DFT results

Within HSE06 hybrid DFT, RhGeTe3 (R-3) is found to have a calculated layer band gap of 1.07 eV.

monoclinic Sn2Se3S (Pm, no. 6) was studied in r²SCAN+rVV10, where its calculated layer band gap equals 1.14 eV, its calculated layer least direct gap equals 1.26 eV and its calculated layer band gap with spin-orbit coupling equals 1.11 eV.

Within HSE06 hybrid DFT, MgMn2O8 (P-3m1) is found to have a calculated layer band gap of 3.08 eV.

monoclinic Au3F8 (P21/c, no. 14) was studied in HSE06 hybrid DFT, where its calculated layer band gap equals 2.79 eV.

Hf2Se3S3 (Pm) was studied in HSE06 hybrid DFT, where its calculated layer band gap equals 1.34 eV.

rhombohedral hafnium selenite (R3, no. 146) was studied in HSE06 hybrid DFT, where its calculated layer band gap equals 5.77 eV.

Within HSE06 hybrid DFT, rhombohedral PaOSeI (R3m, no. 160) is found to have a calculated layer band gap of 1.71 eV.

Within r²SCAN+rVV10, trigonal Eu2GeI6 (P-31m, no. 162) is found to have a calculated layer band gap of 1.33 eV, a calculated layer least direct gap within one spin of 1.34 eV and a calculated layer band gap with spin-orbit coupling of 1.05 eV.

rhombohedral Sr3CaBr8 (R-3m, no. 166) was studied in HSE06 hybrid DFT, where its calculated layer band gap equals 6.26 eV.

triclinic C13H11CdNO7 (P-1, no. 2) was studied in HSE06 hybrid DFT, where its calculated layer band gap equals 3.83 eV.

monoclinic Nb2WSe6 (C2/m, no. 12) was studied in r²SCAN+rVV10, where its calculated layer band gap equals 0.00 eV.

orthorhombic ScCrO2Cl2 (Pmm2, no. 25) was studied in HSE06 hybrid DFT, where its calculated layer band gap equals 3.65 eV.

orthorhombic PuOCl2 (Immm, no. 71) was studied in HSE06 hybrid DFT, where its calculated layer band gap equals 2.18 eV.

Within HSE06 hybrid DFT, orthorhombic CaThBr6 (Pmma, no. 51) is found to have a calculated layer band gap of 3.30 eV.

monoclinic Pb2Pt3O8 (C2/m, no. 12) was studied in HSE06 hybrid DFT, where its calculated layer band gap equals 3.23 eV.

Within HSE06 hybrid DFT, rhombohedral MgAs2Se4 (R-3m, no. 166) is found to have a calculated layer band gap of 1.35 eV.